tetragonal NbBO4 (I41/amd, tetragonal) was studied in r2SCAN shifted to the HSE06 gap, where its ordinary index n_o at 589 nm (E ⊥ c) equals 2.27 and its refractive index along the c axis at 589 nm equals 2.34.

Within r²SCAN, monoclinic Cd2Si(P2O7)2 (C2/c, monoclinic) is found to have an electron occupation of the 4d subshell per cadmium atom of 10, a Cd 4d-band center vs. VBM (occupied states) of -5.46 eV, an electron occupation of the 3p subshell per silicon atom of 0.9, a Si 3p-band center vs. VBM (occupied states) of -6.62 eV, an electron occupation of the 3p subshell per phosphorus atom of 1.1 and a P 3p-band center vs. VBM (occupied states) of -5.57 eV.